{"compound": "Sr2YIrO6", "space_group": "P21/c", "system": "(10-1) surface, ending in O over O and O", "method": "r2SCAN meta-GGA", "outer atoms move out from slab middle (O) [Å]": -0.37}
{"compound": "(001)-oriented CsO₆UV surface", "space_group": "P2₁/c", "system": "O termination above O and U", "method": "r2SCAN meta-GGA", "outer atoms move out from slab middle (O) [Å]": -0.09}
{"compound": "(001)-oriented CaF₅Ti surface", "space_group": "C2/c", "system": "a half-occupied layer of CaF termination above F", "method": "r²SCAN+U", "outer atoms move out from slab middle (F) [Å]": -0.15, "outer atoms move out from slab middle (Ca) [Å]": -1.30}
{"compound": "(001)-oriented AgBiSe₃Sr surface", "space_group": "P2₁/m", "system": "Se termination above BiSe", "method": "r²SCAN+rVV10", "outer atoms move out from slab middle (Se) [Å]": -0.01}
{"compound": "BeSiSb2", "space_group": "I-42d", "system": "(101) surface, ending in half a plane of Sb over Be", "method": "r²SCAN+rVV10", "outer atoms move out from slab middle (Sb) [Å]": -0.11}
{"compound": "Sc3Ru3As2P", "space_group": "P-62m", "system": "(10-10) surface, ending in Sc over As", "method": "r2SCAN meta-GGA", "outer atoms move out from slab middle (Sc) [Å]": -0.13}
{"compound": "β′-MoO3", "space_group": "P21/c", "system": "(001) surface, ending in half a plane of O over Mo2O3, O, O, Mo2O3 and 4 O", "method": "r2SCAN meta-GGA", "outer atoms move out from slab middle (O) [Å]": 0.14}
{"compound": "(001)-oriented Bi₂Ti surface", "space_group": "Fddd", "system": "a half-occupied layer of Bi termination above Bi", "method": "r2SCAN meta-GGA", "outer atoms move out from slab middle (Bi) [Å]": -0.06}
{"compound": "(110)-oriented O₆PdPt₂Zn surface", "space_group": "Cmmm", "system": "a half-occupied layer of ZnPt termination above 2 O", "method": "r2SCAN meta-GGA", "outer atoms move out from slab middle (Zn) [Å]": -0.51, "outer atoms move out from slab middle (Pt) [Å]": -0.59}
{"compound": "SrPtIn", "space_group": "Pnma", "system": "(101) surface, ending in SrPt over Sr", "method": "r2SCAN meta-GGA", "outer atoms move out from slab middle (Pt) [Å]": -0.33, "outer atoms move out from slab middle (Sr) [Å]": 0.07}
{"compound": "(120)-oriented Gd₂O₆W surface", "space_group": "P2₁2₁2₁", "system": "a half-occupied layer of O termination above a half-occupied layer of O and O", "method": "r2SCAN meta-GGA", "outer atoms move out from slab middle (O) [Å]": -0.05}
{"compound": "AlTaO₄ (aluminum tantalate)", "space_group": "C2/m", "system": "(401̄) slab, 2 O termination above Ta", "method": "r2SCAN meta-GGA", "outer atoms move out from slab middle (O) [Å]": 0.01}
{"compound": "CdZnSe2", "space_group": "P-4m2", "system": "(001) surface, ending in half a plane of Cd over Se", "method": "r²SCAN+rVV10", "outer atoms move out from slab middle (Cd) [Å]": -1.28}
{"compound": "γ-Ge3N4", "space_group": "Fd-3m", "system": "(110) surface, ending in half a plane of N over half a plane of Ge, half a plane of N and Ge2N2", "method": "r2SCAN meta-GGA", "outer atoms move out from slab middle (N) [Å]": 0.08}
{"compound": "(100)-oriented N₂SiTi₄ surface", "space_group": "Cmcm", "system": "N2SiTi4 termination above N2SiTi4", "method": "r2SCAN meta-GGA", "outer atoms move out from slab middle (N) [Å]": -0.19, "outer atoms move out from slab middle (Si) [Å]": 0.19}
{"compound": "IrGe", "space_group": "Pnma", "system": "(011) surface, ending in Ge over Ir", "method": "r2SCAN meta-GGA", "outer atoms move out from slab middle (Ge) [Å]": -0.24}